With DFT-r2SCAN, we obtain for TiNbSe3S3 (space group Pm) (wavelength: 633, thickness: 10) a minimum ħω_p over polarizations of 0.31 eV, a power reflection coefficient at 633 nm of 40 %, a plasmonic FOM (−Re ε/Im ε) at 633 nm of 0.00, a CIE 1976 lightness (L*) of 68, a CIELAB red–green component of 4 and a CIELAB b* of 1. With DFT-r2SCAN, we obtain for RhVO4 (space group Cmmm) a largest atomic magnetic moment of 0.39 Bohr magnetons, a saturation magnetisation μ_0M_s of 0.04 T, an abs((N_↑ − N_↓)/(N_↑ + N_↓)) at E_F of 55 % and an energy gain of the FM state over the most stable alternative spin configuration of 5 meV per magnetic atom. Calculations on CdGeO3 ilmenite with DFT-r2SCAN (remark: without LO-TO splitting) yield a top zone-centre optical mode of 704 1/cm. As measured, CaSiO3 (β (wollastonite), P-1) has a density of 2.92 g/cm³. Calculations on CaSiO3 (space group Cmcm, orthorhombic) with DFT-r2SCAN yield a mass density of 2.92 g/cm³, an E_compound − E_competing phases of 19 meV atom⁻¹ and a cohesive energy of the solid of 6.31 eV atom⁻¹. With DFT-PBEsol, we obtain for Ca2InN (space group Cmcm, orthorhombic) a magnetization M of 0.00 Bohr magnetons per atom. Calculations on Ca2ZnN2 (space group I4/mmm, tetragonal) with an independent-particle absorption spectrum (r2SCAN, shifted to HSE06's gap) yield a birefringence at 589 nm of 0.688, a n(589 nm) of 2.60 and a computed absorption onset offset E_onset − E_g of 0.96 eV. When La2Ti2O7 (P21) is measured, the density is 5.6 g/cm³. Calculations on La2Ti2O7 (space group P21, monoclinic) with DFT-r2SCAN yield a mass density of 5.76 g/cm³, an E_compound − E_competing phases of -27 meV atom⁻¹ and a cohesive energy of the solid of 7.01 eV atom⁻¹. Calculations on OsPb2H6 (space group Fm-3m, cubic) with r2SCAN+rVV10 yield an atomic volume of 11.8 Å³ per atom. Calculations on half-Heusler LiMgBi (space group F-43m) with r2SCAN+rVV10 yield a lowest Γ-point optical vibrational wavenumber of 204 1/cm and a highest zone-centre vibrational frequency including the LO shift of 279 1/cm. With r2SCAN+rVV10, we obtain for TlFeS2 (space group C2/m) a formation energy from the elements of -0.56 eV atom⁻¹. Calculations on KGeBrCl2 (space group Pnma, orthorhombic) with G₀W₀@r2SCAN, before the exciton yield a computed E_g (G0W0, no excitonic correction) of 5.21 eV. With DFT-HSE06, we obtain for TiO(SeO4) (space group P212121, orthorhombic) a computed energy gap of 4.50 eV. Calculations on Sc5Zr3In4N4 (space group P3m1, trigonal) with DFT-r2SCAN yield a mass density of 6.09 g/cm³, an E_compound − E_competing phases of 22 meV atom⁻¹, a cohesive energy of the solid of 5.44 eV atom⁻¹ and a total density of states (TDOS) at E_F of 0.33 per eV per atom. Calculations on CsYHgTe3 (space group Cmcm) with DFT-r2SCAN yield a high-frequency dielectric constant ε_∞ of 6.81. Calculations on Lu5(BO3)3(CO3)3 (space group P3, trigonal) with DFT-r2SCAN yield a high-frequency dielectric constant ε_∞ of 2.93, a lowest Γ-point optical vibrational wavenumber of 38 1/cm and a highest zone-centre vibrational frequency including the LO shift of 1624 1/cm. Calculations on CaAuGe (space group P63/mmc, hexagonal) with DFT-r2SCAN yield a mass density of 7.63 g/cm³, a cohesive energy of the solid of 3.85 eV atom⁻¹ and a total density of states (TDOS) at E_F of 0.405 per eV per atom. With r2SCAN+rVV10, we obtain for GaAl2AsSe3 (space group Pmm2) a computed E_P at the smallest direct gap of 0.41 eV. Calculations on Ag6AsI3 (space group R-3c) with r2SCAN+D4 yield a mass density of 6.56 g/cm³ and a total density of states (TDOS) at E_F of 0.003 per eV per atom. Experimentally, PICl6 (P-421m) has a density of 2.53 g/cm³ (tetragonal, single crystal, X-ray density from lattice constants, X-ray diffraction). With r2SCAN+D4, we obtain for PICl6 (space group P-421m, tetragonal) a mass density of 2.49 g/cm³ and an E_compound − E_competing phases of -23 meV atom⁻¹. With GW (G₀W₀@r2SCAN), we obtain for RbNaSe (space group P4/nmm) (start: r²SCAN) a computed energy gap of 4.03 eV. With DFT-r2SCAN, we obtain for Li2PdAl (space group F-43m, cubic) a r2SCAN electron-phonon resistivity at 300 K in the lowest-resistivity direction of 7.62 micro-ohm cm, a ρ_max/ρ_min over crystal directions in r2SCAN of 1, a phonon-limited resistivity at 77 K from the Ziman formula (r2SCAN) of 1.05 micro-ohm cm, a r2SCAN relative temperature coefficient of the electron-phonon resistivity, d(ln ρ)/dT, at 300 K of 0.39 % per K, a τ_Drude (300 K, r2SCAN) of 11.0 fs and a Drude plasma frequency calculated with r2SCAN of 7.62 eV. Calculations on Ba2BiNbO6 (space group R-3, rhombohedral) with r2SCAN, averaged at 300 K yield a mean hole effective mass m_h* of 0.43 m_e. With crystal optics for second-harmonic generation (r2SCAN+rVV10's bands, shifted to HSE06's gap), we obtain for Mg3Ga2Si3N8 (space group P-4, tetragonal) (wavelength: 1064) a birefringence at 1064 nm of 0.032 and a shortest phase-matched second-harmonic wavelength of 618 nm. With DFT-PBEsol, we obtain for BaCaCd (space group I4mm, tetragonal) a magnetization M of 0.00 Bohr magnetons per atom. Calculations on EuTe2 (space group I4/mmm, tetragonal) with r2SCAN+rVV10 (remark: the magnetic order is undecided) yield a magnetization M of 2.15 Bohr magnetons per atom. Calculations on Na2PtF6 (space group P321, trigonal) with DFT-r2SCAN yield a low-frequency dielectric constant of 4.6. Calculations on BaPbZr2O6 (space group Amm2, orthorhombic) with DFT-HSE06 yield an atomic volume of 14.7 Å³ per atom. With DFT-PBEsol, we obtain for CsPd5BiS2 (space group P4/mmm, tetragonal) a current spin polarisation (positive for majority spin) of 0.0 % and a range of the plasma energy ħω_p over all directions (highest minus lowest) of 3.70 eV. With r2SCAN+rVV10, we obtain for Ti2NbIn (space group P4/mmm, tetragonal) a formation energy from the elements of -0.21 eV atom⁻¹. With DFT-r2SCAN, we obtain for NaMgSeCl (space group Pmc21, orthorhombic) a formation energy from the elements of -1.71 eV atom⁻¹. With DFT-r2SCAN, we obtain for NaPt3AlGe (space group Imm2, orthorhombic) a solar-weighted absorptance of a planar surface of 44 %, a plasmonic FOM (−Re ε/Im ε) at 633 nm of 0.08, a power reflection coefficient at 633 nm of 54 % and a T_vis (daylight, 10 nm thick film) of 26 %. Calculations on BaCo2In6Ga3 (space group P6/mmm, hexagonal) with DFT-r2SCAN yield a r2SCAN electron-phonon resistivity at 300 K in the lowest-resistivity direction of 15.28 micro-ohm cm, a ρ_max/ρ_min over crystal directions in r2SCAN of 1.45, a phonon-limited resistivity at 77 K from the Ziman formula (r2SCAN) of 3.50 micro-ohm cm, a r2SCAN relative temperature coefficient of the electron-phonon resistivity, d(ln ρ)/dT, at 300 K of 0.353 % per K, a τ_Drude (300 K, r2SCAN) of 27.4 fs and a Drude plasma frequency calculated with r2SCAN of 3.04 eV.